First-principles data

Ga3Cu8Ti5 [#221]; PBEsol; maximum atomic magnetic moment μ_max 0.69 μB; magnetization 0.10 T; absolute spin polarisation at the Fermi level 0.00 %; energy advantage of parallel spin alignment over the best alternative arrangement 6 meV per magnetic atom
ScFe3Co2 [P6/mmm]; r2SCAN; average volume per atom 13.7 Å³ per atom
Ni2Y [#227]; r2SCAN, harmonic; softest optical mode frequency at the Γ point (r2SCAN, negative for an unstable mode) 129 1/cm; max. phonon frequency at q = 0 (r2SCAN, without NAC) 251 1/cm; lowest wavenumber of the cell-doubling phonons calculated with r2SCAN (negative if imaginary) 76 1/cm; max. imag. phonon freq. (r2SCAN, listed as negative, 0 if none) 0 1/cm; highest phonon frequency calculated with r2SCAN 251 1/cm; average phonon frequency ⟨ω⟩ calculated with r2SCAN 160 1/cm
ScAsO4(010) surface [#13]; r2SCAN; surface energy σ 0.56 J/m^2
TlGeSe3 [#9]; r2SCAN; theoretical density 5.39 g/cm^3; energy above the lowest-energy combination of other phases 45 meV/atom; crystal binding energy relative to isolated atoms 3.05 eV per atom
InCsO2 [#122]; the relaxation of a second structure type (r2SCAN+rVV10); DFT band gap change on transformation to the α-NaFeO2-type structure 0.32 eV; ΔV/V_0 (original phase → α-NaFeO2 type) -18.4 %
TiO7N2 [#11]; r2SCAN+rVV10; formation energy from the elements -1.17 eV per atom
Be2B2O5 [#4]; HSE06; calculated minimum direct band gap 10.39 eV
Sn2MgSb2 [#164]; r2SCAN+rVV10; total magnetic moment per atom 0.00 μB/atom
Al2Ni2Mn [#107]; r2SCAN; calculated energy gap 0.00 eV
Ni3Pd11Sb2 [C2/m], (10-2) surface; r2SCAN; surface energy σ 1.49 J/m^2
GeIr2O6 [#60]; r2SCAN; theoretical density 10.06 g/cm^3; energy above the lowest-energy combination of other phases 118 meV/atom; crystal binding energy relative to isolated atoms 5.03 eV per atom; density of states at the Fermi level 0.10 per eV per atom
magnesite (MgCO3); HSE06; calculated minimum direct band gap 7.68 eV
GaSnTe [R-3m]; r2SCAN with spin-orbit coupling; E_inv (r2SCAN, negative for inverted bands) -0.53 eV
Al3LuO6 [#15]; r2SCAN; theoretical density 5.58 g/cm^3; energy above the lowest-energy combination of other phases 48 meV/atom; crystal binding energy relative to isolated atoms 6.64 eV per atom
Cu2NiWS5 [P1]; r2SCAN+rVV10; average volume per atom 17.8 Å³ per atom
VNbS6 [#6]; r2SCAN+rVV10; total magnetic moment per atom 0.00 μB/atom
AlNi9Lu2(001) surface [#65]; r2SCAN; surface energy σ 2.16 J/m^2
Zn2KPo2 [#12]; r2SCAN; formation energy from the elements -0.47 eV per atom
TaZn2Y2N5 [#1]; r2SCAN; theoretical density 6.94 g/cm^3; energy above the lowest-energy combination of other phases 39 meV/atom; crystal binding energy relative to isolated atoms 5.47 eV per atom
ordered Mg0.25Cd0.75S [#121], light: 450, lifetime: 1, gap: HSE06, bands: semilocal; a photovoltaic cell's simulation (drift-diffusion, with HSE06's gap and AMSET on r2SCAN's bands); optical-to-electrical conversion efficiency under 450 nm laser irradiation 62.1 %; Voc (450 nm laser) 2.15 V; J_sc/P_in (450 nm laser) 355 mA/W; fill factor under 450 nm laser illumination 81 %
PtNbCuS4(100) surface [#82]; r2SCAN; surface energy σ 0.49 J/m^2
Al2MnO5 [#63]; a learned potential, quasi-harmonic to first order, on a structure that the potential relaxed and DFT didn't; thermal expansion coefficient along the c axis at 300 K from a machine-learned potential 7.8 ×10⁻⁶ K⁻¹
IrSr3O5 [#15]; PET-OMat, harmonic, on a structure that the potential relaxed and DFT didn't; lowest Γ-point optical phonon frequency from a machine-learned potential (negative if imaginary) 56 1/cm; maximum phonon frequency at Γ from a machine-learned interatomic potential (no NAC) 613 1/cm; lowest phonon frequency at cell-doubling wavevectors from a machine-learning potential (negative if imaginary) 30 1/cm; frequency of the most unstable phonon mode with a machine-learned interatomic potential (negative, or 0 if all modes are stable) 0 1/cm; maximum phonon frequency (machine-learning potential) 613 1/cm; mean phonon frequency ⟨ω⟩ (MLIP) 259 1/cm